Ge4Ni4Y3 (Immm) by GGA-PBEsol -> density of states within about 0.4 eV of the Fermi level 0.604 states/eV per atom, shear modulus (Hill average) 78.10 GPa, Young's modulus (Hill average) 194.3 GPa, Poisson's ratio (Hill average) 0.244, longitudinal speed of sound in a polycrystal 5.602 km/s, transverse speed of sound in a polycrystal 3.259 km/s
Sc3AlO6 (R3), at 9 GPa by GGA-PBEsol (remark: doubtful) -> hole mass (harmonic mean over directions) 1.267 m_e
LuPd4 (I4/m) by GGA-PBEsol -> energy of formation -0.65 eV/atom
KN2Ta (Fd-3m) by mBEEF -> mean electron mass 0.47 m_e